DFT-PBEsol predicts that As₂CeK₃S₈ [P2₁/c] has a maximum site-projected spin moment of 0.832 μ_B.
DFT (r2SCAN) gives CaCrF₄O [Fdd2] a maximum site-projected spin moment of 2.090 μ_B.
LDA (VWN) predicts that MgMnSe2 [P-4m2] (+2% biaxial strain in the (001) plane) has a maximum site-projected spin moment of 4.201 μ_B.
HSE12 predicts that Cl₃Ni [R3̄c] has a maximum site-projected spin moment of 1.339 μ_B.